According to rVV10, a Ge_Ga center (site 2 of 8) in Ga8 S3 Se5 [P3m1] (1 of 24 replaced) has a calculated electronic gap between occupied and empty levels of 0.000 eV.
According to PBEsol+DMFT, Ag1 Fe1 O8 S2 [C2/m] (remark: not the ground state) has a max. long-lived d moment (PM state) of 4.746 μ_B and a largest equal-time local magnetic moment of any d shell of 4.770 μ_B.
According to GGA-PBEsol, Al3 As3 In1 P1(11-20) [P3m1] (film thickness 4.0 Å) has a γ_surf of 0.59 J/m².
According to HISS, a Br_S center in zirconium monosulfide (ZrS) [P4/nmm] (1 of 16 replaced) has a density of states N(E) averaged over approximately EF ± 0.4 eV of 0.419 states/eV per atom.
At the AM05 level, a Zn_Al center (site 2 of 4) in Al4 Co2 Ni3 Ti1 [P4mm] (x_Zn = 25%) shows a density of states N(E) averaged over approximately EF ± 0.4 eV of 0.651 states/eV per atom.
In experiments on Al0.8Ga0.2Sb (alloy, F-43m), the band gap is 1.49 eV (300 K, cast ingot, p-type 8.6e17 to 2.8e18 cm-3, optical). At the HSE06 level, the (100) surface of GaAl4Sb5 [I-4m2] (6.5 Å film) shows a calculated electronic band gap of 0.58 eV.
At the r²SCAN level, Li4Pb2SnGeS4Se4 [P2] shows a me* of 0.50 m0.
At the GGA-PBEsol level, a Bi_Sn center in Co2 Ru1 Sc3 Sn3 [P-62m] (1 of 9 replaced) shows a substitution energy of 0.53 eV.
According to r2SCAN+SOC, a Cd_Pd center (site 3 of 3) in Ge1 Pd5 Pt1 Si2 [Amm2] (1 of 20 replaced) (remark: doubtful: it includes the strain energy of another functional's geometry) has a substitution energy of 1.07 eV.
According to LDA, Ga2 Sr5(001) [C2/c] (film thickness 12.1 Å) has a density of states N(E) averaged over approximately EF ± 0.2 eV of 1.094 states/eV per atom.
At the HSE06 level, a 2D sheet of Pt3 S2 Se6 V1 shows an E_vac − E_CBM of 4.87 eV.
At the GGA-PBEsol level, a Pb_Sb center in N1 Pt1 Sb1 Sr2 [P4/mmm] (1 of 6 replaced) shows a substitution energy of 0.98 eV.
At the GGA-PBEsol level, the (010) surface plane of chromia (Cr2O3) [Immm] (film thickness 3.9 Å) (remark: not the ground state) shows an E_vac − E_VBM of 4.01 eV.
At the r2SCAN0 level, Ga substituting for Pb in Sr4HgPb2 [R-3m] (1 in 8) shows a maximum local spin moment of 0.152 μ_B.
At the r²SCAN level, B2 Ba2 Mn1 O6 [C2/m] (remark: not the ground state) shows a maximum local spin moment of 4.412 μ_B.
According to r²SCAN, Cu2 Ni1 Ti1 [P2_1/m] has an E_f of -0.14 eV per atom.